First-principles data

With HSE06 hybrid DFT, we obtain for Pt₂Cu₅Ni (I4/mmm, #139) (+2% biaxial strain in the (100) plane) a cell volume per atom of 12.9 Å³ per atom.